DFT results

## In3GaAl4N8 (P3m1), P substituting for N (site 2 of 8), 1 in 32
LDA results
computed E_LUMO − E_HOMO: 0.153 eV

## K2PdTe2 (Immm), (100) slab, 10.0 Å film
PET-OMat-S (machine-learned potential) results
surface energy: 0.53 J/m^2

## Ti3Ta2NbRu6 (P-3m1), tungsten substitutional on tantalum, 1 in 8
PBEsol results
density of states N(E) averaged over approximately E_F ± 0.4 eV: 1.071 states/eV per atom

## Na2ZrSe3 (C2/m)
HSE06 results
computed smallest valence-to-conduction band gap at the same k-point: 2.312 eV

## Fe5Pd7 (C2/m), (100) slab, 13.2 Å film
LDA results
E_vac − E_F: 4.48 eV

## VWIr2 (P4/mmm), neutral interstitial helium, 32-atom cell
PBEsol results
density of states N(E) averaged over approximately E_F ± 0.4 eV: 0.743 states/eV per atom

## BaCa2MgSi2O8 (P-3), Ag substituting for Ca, 1 in 6
r2SCAN results
net magnetic moment of the simulation cell (spin only): 1 μB
maximum site-projected spin moment: 0.410 μB

## In2Al3P4Sb (R3m), (11-20) slab, 8.2 Å film
r2SCAN results
ionization potential (IP): 5.35 eV